According to r2SCAN ΔSCF on r2SCAN+rVV10 geometries, an F atom (bonded to B) of intact adsorbed BF3 on fluorinated monoclinic HfO2(001) with 7.6 × 10¹⁴ bridging F atoms/cm² (coverage 0.95 per nm²) (remark: its lab check passed, but had no case like this; one of several forms of this termination; the surface is metastable, as it has a lower form) has a core-level F 1s binding energy (from the vacuum level of the adsorbate-free surface, calibrated to one measured line) of 691.99 eV.